Task: estimate the PBEsol result for PNbS4 (#82) (-2% equibiaxial strain in (001)).
Answer: unit-cell parameter a 5.476 angstrom, lattice parameter c 9.657 angstrom, crystal density 2.891 g/cm3, average nearest-neighbor distance 2.166 angstrom, shortest P–X distance (X in the first shell) 2.137 angstrom and maximum first-shell P–neighbour separation r_max 2.137 angstrom

Task: estimate the MACE-MPA-0 (machine-learned potential) result for EuGeN2 (#156) (ε_[1-100] = +2.4%, uniaxial) (remark: doubtful: it relaxed to a cell whose proportions differ from the given one's by over 8%).
Answer: V/N 16.1 Å3/atom

Measurements on unstrained Se (hexagonal (grey, metallic), P3121) find a static permittivity of 8.5 (at 3.3 cm wavelength).
Task: estimate the PBE+D3(BJ) result for Se (#152) ((0001) in-plane biaxial strain of +2%, no out-of-plane cell relaxation) (remark: doubtful).
Answer: static relative permittivity 21.4

Task: estimate the r2SCAN result for BiVTe4 (P-6m2).
Answer: total magnetic moment per atom 0.18 μB/atom

Q: What does PBEsol give for FeCoNi (#107)?
A: The average DOS within approximately ±0.2 eV of the Fermi level is 1.335 states/eV per atom, the avg. Fermi velocity vF is 1.747 10⁵ m/s, the near-EF spin polarization is -76.77 % and the largest atomic spin magnetic moment is 2.645 Bohr magnetons.

Q: What does BLYP give for MgZn5O6 (P3m1)?
A: The computed direct band gap is 1.283 eV.

Task: estimate the MACE-MPA-0 (machine-learned potential) result for ScGa3B3 (R3m) (remark: without LO-TO splitting).
Answer: top zone-centre optical mode 923 1/cm

Q: What does PET-OMAD-S (machine-learned potential) give for Ta3Al5 (#123)?
A: The elastic tensor component C44 is 90.51 GPa, the Poisson's ratio from the Hill-averaged bulk and shear moduli is 0.272, the longitudinal wave speed cL in a polycrystal is 5.199 km/s, the polycrystalline transverse sound velocity is 2.909 km/s and the elastic Debye temperature θD is 382.5 K.

Q: What does LDA give for AgBiF4 (R-3m)?
A: The computed energy gap is 2.12 eV.

Experimentally, BaTiO3 (Pm-3m) has a band gap of 3.41 eV (thermal gap from high-temperature equilibrium conductivity (above 600 C), conductivity minimum vs PO2).
Q: What does PBE give for cubic BaTiO3 (Pm-3m)?
A: The computed direct band gap is 1.865 eV.

Task: estimate the PBEsol result for La2TiFeO6 (#123) (under 5 GPa pressure).
Answer: DOS at the Fermi level 0.439 states/eV per atom and near-EF spin polarization -66.07 %

Task: estimate the LDA result for CeRu2Si2 (#139) (-3% equibiaxial strain in (100)).
Answer: average DOS within approximately ±0.2 eV of the Fermi level 1.107 states/eV per atom and largest atomic spin magnetic moment 0.000 Bohr magnetons

Q: What does PBEsol give for W2MoSi6 (#21) (+0.5% equibiaxial strain in (001)) (remark: without LO-TO splitting)?
A: The top zone-centre optical mode is 421 1/cm.

Q: What does PBE give for ScGaAlN3 (P3m1) (on the lattice of ScInAlN3)?
A: The lowest Γ-point phonon frequency excluding acoustic modes (imaginary reported as negative) is -73.97 1/cm, the average high-frequency dielectric constant is 8.806 and the static refractive index n(0) averaged over directions is 2.968.

Q: What does PET-OMat-S (machine-learned potential) give for BaMnPAs (#139) (-0.8% equibiaxial strain in (110))?
A: The E_strain is 1.150 meV atom⁻¹ and the average of the two in-plane principal stresses (tension taken as positive) is -1.086 GPa.

Task: estimate the PET-OMAD-S (machine-learned potential) result for Ga8PAs6Sb (Pmm2).
Answer: V/N 23.0 Å3/atom

Q: What does RPBE give for ordered Sc0.75In0.25N (#123)?
A: The B0 is 170 GPa.

Task: estimate the PET-OMAD-S (machine-learned potential) result for ordered In0.5Ga0.5P0.5Sb0.5 (#25).
Answer: V/N 26.8 Å3/atom

Q: What does AM05 give for Ba4BiSb (I4mm)?
A: The V/N is 42.4 Å3/atom.

Task: estimate the PBE result for Ti2CO2 (I-4m2) (at 6 GPa).
Answer: computed direct band gap 0.807 eV

Task: estimate the r2SCAN result for ordered Sn0.5Ge0.5S1.5Se0.5 (#1) (-1.5% equibiaxial strain in (001)).
Answer: unit-cell parameter a 5.748 angstrom, lattice parameter b 5.855 angstrom, lattice parameter c 6.296 angstrom, crystal density 3.730 g/cm3, average nearest-neighbor distance 2.279 angstrom and shortest Se–X distance (X in the first shell) 2.356 angstrom

Task: estimate the RPBE result for NaSnP (#186) (+3% equibiaxial strain in (10-10)).
Answer: V/N 28.9 Å3/atom

Task: estimate the PBEsol result for Ga2Se3 (P6122) (at 3 GPa).
Answer: directionally averaged hole effective mass (harmonic mean) 0.520 m_0

Q: What does PBEsol+U give for Cs3CoBr5 (#140) (FM ordering)?
A: The computed energy gap is 2.53 eV.